{"formula": "ZrCrP", "sg": "Pnma", "xc": "r2SCAN+rVV10", "electronic density of states near the Fermi level (within about 0.4 eV) [states/eV per atom]": 0.407, "largest atomic spin magnetic moment [μB]": 2.690}
{"formula": "MnPt₂Sb", "sg": "Fm3̄m", "xc": "WC", "total magnetic moment per atom [μB per atom]": 1.06}
{"formula": "HfCrN", "sg": "P4/nmm", "case": "uniaxial [001] strain of -1%", "xc": "rMS-RPBEl", "atomic volume [Å³/atom]": 11.7}
{"formula": "FeI3", "sg": "P-31m", "xc": "LDA", "total magnetic moment per atom [μB per atom]": 0.81}
{"formula": "Sr2Nb2O7", "sg": "Cmc21", "case": "-3% uniaxial strain along [100], other dimensions held", "xc": "HSE06", "calculated direct gap E_g,dir [eV]": 4.611, "experiment": "unstrained Sr2Nb2O7 (layered perovskite, Cmc21): band gap 3.9 eV"}
{"formula": "PbGe₃Si₁₄C₂", "sg": "Pm", "xc": "PBEsol", "atomic volume [Å³/atom]": 19.3}
{"formula": "ordered Sn₀.₁Ge₀.₁Si₀.₈", "sg": "Imm2", "case": "uniaxial [001] strain of +1%", "xc": "r2SCAN", "elastic strain energy [meV per atom]": 0.800, "uniaxial normal stress (compression negative) [GPa]": 1.210}
{"formula": "La₂Ni₃MnSi₄", "sg": "P4̄m2", "xc": "PET-OMat-S (machine-learned potential)", "remark": "without LO-TO splitting", "highest-frequency Γ mode without LO–TO splitting [cm^-1]": 338}
{"formula": "Rb₂MgH₄", "sg": "I4/mmm", "xc": "PBEsol", "mass density [g/cm3]": 2.797, "average nearest-neighbor distance ⟨d_NN⟩ [Å]": 2.261, "lattice parameter a [Å]": 4.112, "unit-cell edge length c [Å]": 13.99, "mean distance d_avg of the 9 nearest atoms from the Rb site [Å]": 2.904}
{"formula": "ordered SnS₁.₂₅Te₀.₇₅", "sg": "P3m1", "case": "uniaxial [11̄00] strain of +1%", "xc": "r2SCAN+D3(BJ)", "electronic density of states near the Fermi level (within about 0.4 eV) [states/eV per atom]": 0.239, "elastic strain energy [meV per atom]": 0.430, "uniaxial normal stress (compression negative) [GPa]": 0.664}
{"formula": "chromium monocarbide", "sg": "Fm3̄m", "case": "-3% isotropic strain within the (001) plane", "xc": "MACE-MPA-0 (machine-learned potential)", "lowest q = 0 optical phonon frequency ν_opt (minus sign if imaginary) [cm^-1]": -157.7}
{"formula": "bct tin", "sg": "I4/mmm", "xc": "SevenNet-l3i5 (machine-learned potential)", "bulk modulus [GPa]": 45, "experiment": "bulk modulus 56.65 GPa (body-centered tetragonal, high-pressure phase, extrapolated to zero pressure, diamond anvil XRD)"}
{"formula": "Ba₂SrTi₃O₉", "sg": "Cm", "case": "shear strain of +1.5% between the [001] and [100] directions", "xc": "r2SCAN", "average nearest-neighbor distance ⟨d_NN⟩ [Å]": 2.071, "minimum first-shell coordination distance d_min of Ti [Å]": 1.883, "longest Ti–X distance (X = first-shell neighbor) [Å]": 2.126}
{"formula": "K₄Au₂PBi", "sg": "Amm2", "case": "uniaxial [100] strain of +2%", "xc": "PBEsol", "atomic volume [Å³/atom]": 31.6}
{"formula": "elpasolite Cs₂KGaF₆", "case": "uniaxial [001] strain of +1%", "xc": "PET-OMat-S+D3(BJ) (machine-learned potential)", "atomic volume [Å³/atom]": 18.7}
{"formula": "cobalt disilicide", "sg": "I4/mcm", "xc": "OFR2", "E_form [eV/atom]": -0.30, "experiment": "CoSi2 (Fm-3m): formation enthalpy -24.6 kcal/mol (298 K)"}